Simulation summary

[r²SCAN+rVV10] Ti_Si at the coincidence-site-lattice interface between Si-terminated CoSi2(111) and bilayer graphene, solute substituted into the most highly compressed Si site, one per 1.10 nm², 3:7 surface cells matched, rotation angle 10.9°, graphene strains 0.1% and 0.1% (remark: not checked against measurements; an idealized interface, with no sites tried inside the graphene): E_seg vs. substitutional solute in bulk CoSi2 (E_seg < 0: segregation favored) = -0.15 eV
[r2SCAN] Mn_Si at the Σ9 (221)[1-10] STGB in fluorite-structured CoSi2, area per solute atom of 1.27 nm² (remark: not checked against measurements; the solute relaxes over 1 Å off that site): solute segregation energy to the energetically preferred site from a substitutional site in bulk CoSi2 (negative if bound) = -0.77 eV